According to LC-ωPBE-D3(BJ)/SMD//B3LYP-D4, the oxidation of the Ge-Ge bond in the GeH(OH)2-GeH3 cluster (a model for germanium) by H2O2 in the presence of HF in aqueous medium (alternative pathway (not the lowest found), stepwise oxidation, +3 explicit H2O, 1 M etchant preassociated) (remark: this method missed its lab check; ωB97M-V's barriers for Ge and SiGe are far above those from measured etch rates) has an activation free energy at 25 °C (largest rise from the reactants or any earlier minimum) of 146.9 kJ/mol.
According to r²SCAN, Ti_Co at the Si-terminated CoSi2(111)/N-terminated WC-type TaN(0001) coincidence interface (0.86 nm² of interface per solute atom, surface cell ratio 7:12, relative rotation 10.9°, residual TaN strain -2.2% / -2.2%) (remark: this method missed its lab check; an idealized interface, with no sites tried inside the TaN; a lower structure may exist; the clean interface may be only metastable; the conductor would break within itself first; the fracture surfaces are metastable) has a solute-induced change in the work of separation per solute atom in the Rice-Wang model, solute on the CoSi2 side after fracture (negative = embrittling) of 2.52 eV and a solute effect on work of separation, ΔW_sep per unit area, solute on the CoSi2 cleavage surface of 0.47 J m⁻².
At the LAK on r2SCAN geometries level, an O atom (bonded to 2 In, 1 Ga and 1 Zn; 3.04 Å from the defect) at interstitial H (charge -1; as H on metal; nearest metals In at 1.9 Å, In at 2.1 Å, Zn at 2.7 Å, Zn at 2.9 Å and In at 3.1 Å) in amorphous 5:1:6 indium-gallium-zinc oxide (remark: such values missed their lab check; a learned potential made the glass; usually not the lowest form at this charge) shows a ¹⁷O quadrupole coupling constant (C_Q) of -2.04 MHz.
At the r2SCAN-D4/SMD//B3LYP-D4 level, the aqueous oxidation of the Si-Sb bond of SiH2(OH)-SbH2 (a cluster model of antimony-doped silicon) by ClO⁻ (3 further explicit waters, etchant at 1 mol/L, a second alternative to the lowest path found, multistep oxidation) (remark: this method missed its lab check; only the oxidant's O transfer was searched, and its Cl transfer may be much faster) shows an activation free energy at 25 °C (largest rise from the reactants or any earlier minimum) of 39.0 kJ/mol.
At the r2SCAN molecular dynamics level, the recoil ejection of SO from the surface of monolayer of MoS2, then modified (S replaced by 2 O: 2.9 per nm²) (2.449 eV of recoil energy imparted along the outward normal to the entire SO moiety, attached via 2 S–O bonds with its S lying 0.87 Å beneath the topmost atom, 1.40 nm² simulation cell, 0 K, single run) (remark: may be off, as the trajectory didn't conserve energy well) shows a potential energy change at 469.8 fs of 1.90 eV and a potential energy change at 556.8 fs of 1.82 eV.
According to r2SCAN+rVV10, the band of the antisymmetric Si-Cl stretch of Cl bonded to Hf and Si (mixed with the antisymmetric Hf-O stretch of O bonded to three Hf and Si; one mode per cell) at the reacting site after the step O-H* + Si2Cl6 → O-Si(SiCl3)Cl2* + HCl (SiCl3 = trichlorosilyl) on hydroxylated (-111) face of monoclinic-phase HfO2 with singly coordinated OH at 2.3 nm⁻² and bridging OH at 2.3 nm⁻² (1.3 nm² per periodic cell) (remark: the product may have lower forms) has a mean bond length ⟨r⟩ of the stretching bonds of 2.232 Å, a bond-projected interatomic force constant in Cartesian coordinates of 4.2 eV/Å² and a relative contribution of the named vibration to the band of 66 %.
At the r2SCAN+rVV10 level, a single palladium adatom at a close-packed step of Pt(100) (remark: the program warned about an electronic state) shows a step-foot site energy referenced to the terrace of -0.138 eV.
According to harmonic transition-state theory on rev-vdW-DF2, the dissociation of adsorbed Rh(CO)2 into adsorbed Rh(CO) and CO on the Al/Rh-terminated RhAl(110) surface bearing 5.9 Al(CH3) per nm² (slab cell with a surface area of 1.01 nm²) (remark: this method missed its lab check on clean surfaces' barriers; the layer rearranges into a higher form than its reference, and a lower one may exist; the saddle has no imaginary mode on a rigid slab) has a log10 of the reverse rate coefficient in s⁻¹ per surface site at 300 °C, for unit coverages of the reacting species of 2.6.
At the optB88-vdW//rev-vdW-DF2 level, SiH3SiH2SiH2* on Mo3Si(110) (Si-terminated) with 8.9 Cl per nm² pre-adsorbed (slab cell with a surface area of 1.35 nm²) (remark: the same calculation in rev-vdW-DF2 missed its lab check on clean surfaces; the surface itself rearranges; the layer rearranges into a higher form than its reference, and a lower one may exist; an adsorbed state may be short-lived) shows a formation energy ΔEf with respect to gaseous SiH4 and H2 of 0.37 eV.
At the optB88-vdW//rev-vdW-DF2 level, N2H4* dissociation to NH2NH* + H* on C2H5/Ru(10-15) with 5.9 C2H5 species/nm² (slab cell with a surface area of 1.35 nm²) (remark: the same calculation in rev-vdW-DF2 missed its lab check on clean surfaces' barriers; the layer has a lower arrangement that the search missed; the barrier may be too high, as the path starts above the reactants' lowest state; the search may have missed a lower arrangement of the layer) shows a reaction barrier measured from the adsorbed reactant of 0.90 eV and a change in transition-state energy from the clean surface, with both energies relative to the gas of 1.23 eV.
According to HSE, a pair made of a C dopant on an O site and a Si dopant on a Hf site in HfZrO4 in Pc (polar orthorhombic phase, Hf and Zr in alternate (001) planes, charge +1, spin 1/2, on the O site with 2 Hf and 1 Zr at a mean 2.11 Å, about C1 symmetry, nucleus: Hf with 7 O at 2.09 to 2.24 Å, 3.11 Å from the atom with the most spin) has a site spin magnetisation (Voronoi-cell integration) of 0.008 electrons, a local s-channel spin population (PAW-sphere projection) of 0.001 electrons, a PAW-sphere p spin population of the atom of 0.001 electrons and a d-orbital spin population in the atom's PAW sphere of 0.008 electrons.
At the RPBE//r2SCAN+rVV10 level, the reaction Co* + 2 Cl* + C2H6(g) → CoCl(C2H5)(g) + HCl(g) at the added Co atom (originally bonded to 4 Cl) on CoCl2 (10-14) with one CoCl2 unit added (1.49 nm² slab cell) (remark: r2SCAN+rVV10 missed its lab check on which materials etch; another spin state is close in energy; its electronic state is in doubt) shows an overall reaction energy per atom removed of 2.21 eV.
At the r²SCAN level, an extra Ir atom in amorphous SnO2 (charge -1, mean over cells) (remark: a learned potential made the glass; charge or spin leaves the guest in some cells) shows a Bader charge of Ir in the initial state of the migration of 0.80 e, a net spin moment at the initial site of the migration path of 0.0 μB, a nearest-neighbor distance of Ir in the initial state of migration of 2.02 Å and a strain energy of the glass in the initial state of migration of 4.20 eV.
According to PBEsol on HSE06 geometries, S on O's site next to a vacancy of Zn in wurtzite ZnO in P63mc (charge +1, spin 1/2, about C1 symmetry, nucleus: S with 1 O at 1.63 Å and 2 Zn at 2.42 to 2.69 Å, part of the defect and with the most spin) (remark: the isotropic part lacks core polarization) has a ³³S Fermi contact hyperfine coupling of 84.4 MHz and a uniaxial hyperfine constant (A∥ − a)/2 of sulfur-33 of 43.3 MHz.
At the r²SCAN level, an O atom (bonded to 1 Ga and 3 Zn; to 1 Ga and 2 Zn without the defect; 3.25 Å from the defect) at an O vacancy with one H 2.2 Å away (charge -1; as H on metal; the missing O was bonded to 2 Ga and 2 Zn; the metals nearest to the vacant site are Ga at 1.4 Å, Ga at 1.6 Å, Zn at 2.1 Å, Zn at 2.6 Å and Zn at 2.7 Å) in non-crystalline Ga-Zn oxide of metal composition Ga:Zn = 1:1 (remark: not checked against measurements; a learned potential made the glass; metals trap two of the electrons; without the cell's charged background, about 0.2 eV higher per unit of positive charge; with the core hole its sign may differ) shows a ΔEB(O 1s, initial state) with respect to the pristine-film O average of 0.07 eV and an initial-state chemical shift of the O 1s XPS binding energy from the same atom's defect-free value of 0.23 eV.
At the r2SCAN on r2SCAN+rVV10 geometries level, a surface Al atom (bonded to 7 Al, and to O of the adsorbate; 0.2 Å above the adsorbate-free surface's top heavy atom; one of 2 alike) beside intact adsorbed CO2 on bare Al(111) (coverage 0.91 per nm²) (remark: at best metastable, as a reacted form is lower) shows a Bader charge on Al in the ground state of 0.69 e and a final-state partial charge on Al from Bader analysis, including the charge of the core hole of -0.55 e.